{"formula": "NbN (niobium nitride)", "sg": "P6̄m2, hexagonal", "case": "gold diffusion via vacancies, substitutional on the N site, paired with V_N", "xc": "optB86b-vdW on r2SCAN geometries", "remark": "not checked against measurements; the host rearranges differently round the pair and the lone vacancy", "solute–vacancy binding energy (positive = attractive) [eV]": 0.94}
{"formula": "ScAl intermetallic", "sg": "Pm3̄m, cubic", "case": "osmium diffusion via vacancies, starting from an Os_Sc–V_Sc pair, whose minimum-energy arrangement puts Os on the Al sublattice", "xc": "optB86b-vdW on r2SCAN geometries", "remark": "not checked against measurements; the host rearranges differently round the pair and the lone vacancy", "solute–vacancy binding energy (positive = attractive) [eV]": 0.67}
{"formula": "V₂AlC (vanadium aluminum carbide)", "sg": "P6₃/mmc, hexagonal", "case": "beryllium diffusion via vacancies, substitutional on the Al site, paired with V_Al", "xc": "RPBE on r2SCAN geometries", "remark": "not checked against measurements", "solute–vacancy binding energy (positive = attractive) [eV]": -0.07}
{"formula": "IrSi (iridium monosilicide)", "sg": "Pnma, orthorhombic", "case": "palladium diffusion via vacancies, at an Ir lattice site with a paired Ir vacancy, cell axes ordered b < a < c", "xc": "DFT-r2SCAN", "remark": "not checked against measurements", "solute–vacancy binding energy (positive = attractive) [eV]": 0.03}
{"formula": "WSi2", "sg": "I4/mmm", "case": "Pd migration by the vacancy mechanism, on W's site, paired with a vacancy of W", "xc": "optB86b-vdW on r2SCAN geometries", "remark": "not checked against measurements; may not be converged with the cell's size", "solute–vacancy binding energy (positive = attractive) [eV]": 0.32}
{"formula": "TaC (tantalum carbide)", "sg": "Fm3̄m, cubic", "case": "palladium diffusion via vacancies, substitutional on the C site, paired with V_C", "xc": "PBEsol on r2SCAN geometries", "remark": "not checked against measurements", "solute–vacancy binding energy (positive = attractive) [eV]": 0.12}
{"formula": "HfC", "sg": "Fm-3m", "case": "Pt migration by the vacancy mechanism, on C's site, paired with a vacancy of C", "xc": "RPBE on r2SCAN geometries", "remark": "not checked against measurements", "solute–vacancy binding energy (positive = attractive) [eV]": 0.22}
{"formula": "Ni2Si", "sg": "Pnma", "case": "Sn migration by the vacancy mechanism, on Ni's site, paired with a vacancy of Ni, axes b < a < c", "xc": "optB86b-vdW on r2SCAN geometries", "remark": "not checked against measurements", "solute–vacancy binding energy (positive = attractive) [eV]": 0.50}
{"formula": "Ru₂Al₃ intermetallic", "sg": "I4/mmm, tetragonal", "case": "antimony diffusion via vacancies, starting from an Sb_Ru–V_Ru pair, whose minimum-energy arrangement puts Sb on the Al sublattice", "xc": "optB86b-vdW on r2SCAN geometries", "remark": "not checked against measurements; the host rearranges differently round the pair and the lone vacancy", "solute–vacancy binding energy (positive = attractive) [eV]": 0.84}
{"formula": "TaB₂ (tantalum diboride)", "sg": "P6/mmm, hexagonal", "case": "cadmium diffusion via vacancies, substitutional on the Ta site, paired with V_Ta", "xc": "optB86b-vdW on r2SCAN geometries", "remark": "not checked against measurements; a structure wasn't relaxed in its final electronic state", "solute–vacancy binding energy (positive = attractive) [eV]": 0.04}
{"formula": "RhSi", "sg": "Pnma", "case": "Au migration by the vacancy mechanism, on Rh's site, paired with a vacancy of Rh, axes b < a < c", "xc": "optB86b-vdW on r2SCAN geometries", "remark": "not checked against measurements", "solute–vacancy binding energy (positive = attractive) [eV]": 0.32}
{"formula": "HfN", "sg": "Fm-3m", "case": "Be migration by the vacancy mechanism, on N's site, paired with a vacancy of N", "xc": "PBEsol on r2SCAN geometries", "remark": "not checked against measurements", "solute–vacancy binding energy (positive = attractive) [eV]": 0.25}